First-principles data

HfNb4C4 in I4/m was studied in DFT (r2SCAN), where its mass density equals 8.68 g/cm^3, its decomposition energy ΔE$_d$ (compound minus competing phases) equals 50 meV atom⁻¹, its cohesive energy equals 7.67 eV/atom and its N(E$_F$) equals 0.46 per eV per atom.
AuIn31Te16Se32 in P1 (no spin) was studied in r²SCAN+rVV10, where its mass density equals 5.12 g/cm^3 and its cohesive energy equals 3.20 eV/atom.